Calculated properties

| Crystal | Symmetry | Case | Theory | Remark | Result |
|---|---|---|---|---|---|
| (001)-oriented monoclinic HfCu2SSe2 surface | C2/m | 19.9 Å thick film | HISS | - | calculated electronic band gap 1.77 eV |
| trigonal Ta2ScSr3O9 | P-3m1 | neutral Sc-on-Sr antisite (ScSr) (site 1 of 2), 30-site supercell | r2SCAN+SOC | - | average DOS within approximately ±0.4 eV of the Fermi level 0.327 states/eV per atom |
| monoclinic SrBa2B2O6 | C2/m | - | DD-RSH-CAM | - | calculated maximum bandgap in the neighbourhood of the Fermi energy 7.321 eV; calculated gap between the highest occupied and lowest unoccupied levels 7.321 eV |
| MgMnIn4Se5S3 | P1 | - | GGA-PBEsol | - | mean bond length at the Se site for 4-fold coordination 2.674 angstrom |
| cubic AgIrZrSc | F-43m | - | optB88-vdW | - | average DOS within approximately ±0.4 eV of the Fermi level 0.782 states/eV per atom |
| orthorhombic Co5B2P | Fmmm | Ru at the Co position (RuCo) (4-fold site), on 1 of 20 sublattice sites | GGA-PBEsol | doubtful: it relaxed to a cell whose proportions differ from the given one's by over 8% | average DOS within approximately ±0.4 eV of the Fermi level 0.937 states/eV per atom; degree of spin polarisation around EF -21.59 %; total spin moment ms of the cell 7.647 μB; maximum local spin moment 0.669 μB |
| monoclinic HgAg2GeSSe3 | Cm | Ga at the Ge position (GaGe), on 1 of 4 sublattice sites | PET-MAD-S 1.6 (machine-learned potential) | - | energy of substitution -0.74 eV |
| cubic CrAgRb2Cl6 | Fm-3m | neutral Rb-on-Ag antisite (RbAg), 40-site supercell | r2SCAN+rVV10 | - | total spin moment ms of the cell 12 μB; maximum local spin moment 2.838 μB |
| TaAlSi | P3212 | - | GGA-PBEsol | - | average DOS within approximately ±0.2 eV of the Fermi level 0.438 states/eV per atom |
| In5Ag | - | thin film exposing the (110) face, around 9 Å in thickness | GGA-PBEsol | doubtful | average DOS within approximately ±0.2 eV of the Fermi level 0.447 states/eV per atom |
| (010)-oriented orthorhombic W2Nb surface | Cmmm | 13.5 Å thick film | r2SCAN+SOC | doubtful: it includes the strain energy of another functional's geometry | E_surf 2.98 J/m^2 |
| (10-10)-oriented hexagonal Zn2Ag3La surface | P6_3/mmc | 3.9 Å thick film | HSE | doubtful: it includes the strain energy of another functional's geometry | E_surf 0.90 J/m^2 |
| (010)-oriented monoclinic Al2GaInP2Sb2 surface | Cm | 4.1 Å thick film | r²SCAN | - | ionisation energy 5.52 eV |
| tetragonal AgPt8 | I4/mmm | - | r²SCAN | - | mean atomic volume 15.6 Å³/atom |
| rhombohedral Hg3CdSe3Te | R3m | - | r²SCAN | - | lattice parameter a 8.861 angstrom; lattice parameter c 10.89 angstrom |
| Sc8Te3Se | Amm2 | - | r2SCAN+SOC | doubtful: it includes the strain energy of another functional's geometry | enthalpy of formation -0.92 eV/atom |
| TaWAu | P4/nmm | - | PET-OMAD-S (machine-learned potential) | - | polycrystalline shear modulus in the Voigt-Reuss-Hill approximation 81.11 GPa; VRH-averaged elastic modulus E 218.2 GPa; elastic modulus C11 313.2 GPa; elastic modulus C12 219.2 GPa; elastic modulus C13 186.1 GPa; elastic modulus C33 310.0 GPa |
| tetragonal MgBa2F6 | I4/mmm | - | SevenNet-0 (machine-learned potential) | - | mean atomic volume 15.5 Å³/atom |
| Rb4Cd4O2Se3S | P1 | - | HSE | - | mean atomic volume 27.3 Å³/atom |
| tetragonal SnAg | I4/m | - | HSE12s | - | calculated electronic band gap 0.00 eV |
| orthorhombic Ti3Ta5C8 | C222 | Mg at the Ti position (MgTi) (site 2 of 2), on 1 of 6 sublattice sites | r²SCAN | - | lattice parameter a 6.254 angstrom; b 8.853 angstrom; lattice parameter c 6.254 angstrom; ⟨dNN⟩ (dopant site, 6-fold coordination) 2.245 angstrom; ΔV/V (per-atom volumes) 0.532 % |
| AgAuHf | - | thin film exposing the (110) face, t ≈ 8 Å, outermost Ag atoms replaced with Cu | HSE | - | calculated electronic band gap 0.00 eV |
| (11-20)-oriented trigonal Ni2CoMo2Si4 surface | P-3m1 | 7.5 Å thick film | HSE | - | vacuum work function 4.36 eV |
| Hf5CN4 | C2/m | (110) surface, 12.1 Å film | SevenNet-l3i5 (machine-learned potential) | - | E_surf 2.28 J/m^2 |
| monoclinic Hg5BeTe6 | Cm | Au at the Hg position (AuHg) (site 1 of 3), on 1 of 15 sublattice sites | r²SCAN | - | lattice parameter a 7.794 angstrom; b 13.58 angstrom; lattice parameter c 7.819 angstrom; ⟨dNN⟩ (dopant site, 4-fold coordination) 2.719 angstrom; ΔV/V (per-atom volumes) -1.034 % |
| Ti2TaNbC4 | P4mm | - | GGA-PBEsol | - | bulk elastic modulus 299 GPa |
| EuPd5 | Cmmm | - | MACE-MPA-0 (machine-learned potential) | - | mean atomic volume 18.9 Å³/atom |
| trigonal Ti2As | P31m | Hf at the Ti position (HfTi) (11-fold site), on 1 of 18 sublattice sites | GGA-PBEsol | - | average DOS within approximately ±0.4 eV of the Fermi level 0.958 states/eV per atom |
| monoclinic Sn2Zr2S7Se | Pm | - | rVV10 | - | bulk elastic modulus 36 GPa |
| (11-20)-oriented rhombohedral Cd4BeSSe4 surface | R3m | 4.1 Å thick film | HSE | - | calculated electronic band gap 3.08 eV |
| wurtz-stannite HgCu2SiS4 | - | Te at the Si position (TeSi), on 1 of 4 sublattice sites | GGA-PBEsol | - | energy of substitution 3.24 eV |
| (101)-oriented tetragonal Zn5Zr4Ca surface | P4/mmm | 9.9 Å thick film | LDA | - | average DOS within approximately ±0.2 eV of the Fermi level 0.975 states/eV per atom |